Q: What does r2SCAN+SOC give for HfZrCSb (#164)?
A: The D(E) averaged from about 0.2 eV below to about 0.2 eV above EF is 0.460 states/eV per atom.

Q: What does SCAN+rVV10 give for the ZrInSb₂(010) surface (#38) (5.9 Å film) (remark: doubtful)?
A: The D(E) averaged from about 0.2 eV below to about 0.2 eV above EF is 0.565 states/eV per atom.

Q: What does hybrid DFT (HSE06) give for Ag2PdSn (P-6m2)?
A: The D(E) averaged from about 0.2 eV below to about 0.2 eV above EF is 0.390 states/eV per atom and the mean carrier speed at the Fermi energy is 7.948 10⁵ m/s.

Task: estimate the r2SCAN+SOC result for the ZrIn₃(100) surface (#139) (8.4 Å film).
Answer: D(E) averaged from about 0.2 eV below to about 0.2 eV above EF 0.718 states/eV per atom

Task: estimate the r2SCAN+D3(BJ)-ATM result for Mg₄Au₅Al (#123).
Answer: D(E) averaged from about 0.2 eV below to about 0.2 eV above EF 0.234 states/eV per atom

Task: estimate the HISS result for the In₃BiTe₄(100) surface (#139) (9.4 Å film).
Answer: D(E) averaged from about 0.2 eV below to about 0.2 eV above EF 0.471 states/eV per atom

Q: What does vdW-DF3-opt2 give for the AgCu₇(100) surface (#139) (9.1 Å film)?
A: The D(E) averaged from about 0.2 eV below to about 0.2 eV above EF is 0.285 states/eV per atom.

Q: What does DFT (PBEsol) give for the HfTiN₂(112̄0) surface (#166) (7.7 Å film)?
A: The D(E) averaged from about 0.2 eV below to about 0.2 eV above EF is 0.539 states/eV per atom.